Computed values

Task: estimate the DFT-PBEsol result for Al1 In1 P1 Sb1 (R3m) (under biaxial strain of -1.2% in the (0001) plane).
Answer: lattice strain perpendicular to the (0001) planes 0.751 %

Q: What does Stillinger-Weber (force field) give for CdZn3S4 (P3m1)?
A: The average volume per atom is 21.0 A^3/atom.